Formula	System	Theory	Remark	Result
clean W(110)	reaction WF6 → WF5* + F* at a full inhibitor layer of aniline (bound by aniline → C6H6N* + ½ H2; 2.7 per nm²), less one molecule per cell,, 1.48 nm² supercell, gas pressure 10 Pa	transition-state theory on optB88-vdW//r2SCAN+rVV10	not checked against measurements; the product can fall back, so it assumes a further step that takes 1 s; with estimated vibrations	log10 of net reaction events per site per second at 250 °C, disregarding competing reactions 0.7; log10 of net reaction events per site per second at 400 °C, disregarding competing reactions 0.8; log10 of net reaction events per site per second at 550 °C, disregarding competing reactions 0.8
Ru(0001), with a quarter layer of O in hcp hollows (2×2)	tetrakis(dimethylamido)hafnium adsorbed on a full inhibitor layer of aniline (bound by aniline → C6H6N* + ½ H2; 4.0 per nm²), less one molecule per cell,, 1.76 nm² cell, gas at 10 Pa	transition-state theory on r2SCAN+rVV10	not checked against measurements; with estimated vibrations	log10 of the fractional coverage of physisorbed or chemisorbed intact molecules in equilibrium with the gas at 250 °C, not counting reactions -4.7
a-HfO2 (6.7 OH/nm²)	reaction C6H6N* + H2O → aniline + OH* at a full inhibitor layer of aniline (bound by aniline + OH* → C6H6N* + H2O; 4.2 per nm²), 1.19 nm² supercell, gas pressure 10 Pa	transition-state theory on ωB97M-V//r2SCAN+rVV10	r2SCAN+rVV10 missed its lab check on layers' densities and losses; a higher saddle may lie on the way; one patch of a glass that a learned potential made	Arrhenius E_a of the reaction from the adsorbed state at 250 °C 0.75 eV; lg(k/s⁻¹) for the reaction starting from the adsorbed state, 250 °C 5.2; log k_b (base 10, backward reaction, s⁻¹) at 250 °C 8.6; lg of the reactive collision probability at the surface at 250 °C -2.3
TiN (100), bare	trimethylgallium adsorbed on a full inhibitor layer of aniline (bound by aniline → C6H6N* + ½ H2; 4.5 per nm²), 1.78 nm² supercell, gas pressure 10 Pa	transition-state theory on optB88-vdW//r2SCAN+rVV10	not checked against measurements; with estimated vibrations	log10 of the fractional coverage of physisorbed or chemisorbed intact molecules in equilibrium with the gas at 250 °C, not counting reactions -7.6
bare Cu(111)	reaction Ru(tmm)(CO)3 → Ru(tmm)(CO)2* + CO* (Ru(tmm)(CO)3 = tricarbonyl(trimethylenemethane)ruthenium), 0.88 nm² cell	rev-vdW-DF2//r2SCAN+rVV10	r2SCAN+rVV10 missed its lab check on barriers; a lower, reacted state exists; an approximate top, which may be no true saddle	activation barrier from the adsorbed state 0.14 eV
a-SiO2 (4.1 OH/nm²)	Co(CO)3(NO) adsorbed on a full inhibitor layer of (dimethylamino)trimethylsilane (bound by SiMe3(NMe2) + H* → SiC3H9* + C2H7N; 2.8 per nm²), less one molecule per cell,, slab cell with a surface area of 1.45 nm²	r2SCAN+rVV10	one patch of a glass that a learned potential made; the slab has a lower form	minimum O(molecule)–H(surface) distance 2.28 Å; height of the precursor's Co relative to the undisturbed layer's topmost non-H atom -0.1 Å; net Bader charge of the adsorbed molecule -0.01 e